{"formula": "PtAu3", "sg": "P-6m2", "case": "(11-20) surface, 4.2 Å film", "xc": "DFT-LDA", "work function φ [eV]": 5.4}
{"formula": "Mn-Fe-Co-Pt compound MnFe9CoPt", "sg": "P4mm", "case": "V(Fe)^× center (site 1 of 6), supercell size: 24 atoms", "xc": "r2SCAN meta-GGA", "mean outward relaxation of the nearest neighbours around the defect [angstrom]": -0.034, "largest displacement magnitude among host-lattice atoms [angstrom]": 0.123}
{"formula": "Ti2Se3 (titanium selenide)", "sg": "P-31c", "xc": "r2SCAN meta-GGA", "cell length a [angstrom]": 6.261, "lattice parameter c [angstrom]": 11.98}
{"formula": "Hf2Zr2SnS10 (hafnium zirconium tin sulfide)", "sg": "C2/m", "case": "nanosheet, 2-layer-thick film", "xc": "DFT-LDA", "ionization potential (IP) [eV]": 6.5}
{"formula": "InGaTe2 (indium gallium telluride)", "case": "Pb(In) center in a sheet, site fraction 1/9", "xc": "DFT (PBEsol)", "substitutional energy [eV]": 1.1}
{"formula": "CsK2CdF5 (cesium potassium cadmium fluoride)", "sg": "Immm", "xc": "r2SCAN meta-GGA", "bulk modulus [GPa]": 40}
{"formula": "YZr4N4 (yttrium zirconium nitride)", "sg": "I4/m", "case": "P(N) center, site fraction 1/16", "xc": "r2SCAN+D3(BJ)", "remark": "doubtful: it includes the strain energy of another functional's geometry", "substitutional energy [eV]": 2.5}
{"formula": "PbSn4Se5 (lead tin selenide)", "sg": "C2/m", "xc": "MACE-MPA-0 (machine-learned potential)", "bulk modulus [GPa]": 46}